First-principles data

formula  space group  case  lab value  method  remark  surface energy per unit area [J m⁻²]
rutile HfO2  P42/mnm  (001) surface, 6.4 Å film  -  PBE  -  1.52
MgAl2  Cmmm  (010) surface, 18.9 Å film  -  LDA  doubtful: it includes the strain energy of another functional's geometry  0.90
Ta2Si (ditantalum silicide)  I4/mcm  (101)-oriented surface, 5.9 Å thick film  -  PBE  -  2.58
dhcp aluminum(0001) surface  -  7.1 Å thick film  Al (Fm-3m): mean surface energy = 0.98 J/m²  LDA  doubtful: it includes the strain energy of another functional's geometry  0.95
brookite TiO2  Pbca  (010) surface, 13.9 Å film  TiO2 (brookite, Pbca): mean surface energy = 1 J/m² (calorimetry)  Buckingham (force field)  -  2.18
MnSb  P63/mmc  (11-20) surface, 8.0 Å film  -  PET-OMat-S (machine-learned potential)  -  0.89
Ag2CoSn(110) surface  F-43m  6.7 Å thick film  -  PET-OMat-S (machine-learned potential)  -  0.72
MoTaW3(010) surface  Fmm2  6.7 Å thick film  -  r2SCAN  -  3.34